Simulation summary

formula & space group & system & method & result \\
\hline
rubidium beryllium antimonide (RbBeSb) & P$\bar{6}$m2 & at the lattice parameters of KBeSb & HSEsol & calculated lowest direct band-gap energy E$_{dir}$ 1.882 eV \\
Sc-Ni-Al compound Sc$_2$NiAl$_8$ & P4/mmm & - & DFT-r2SCAN & atomic volume 16.4 Å^3/atom \\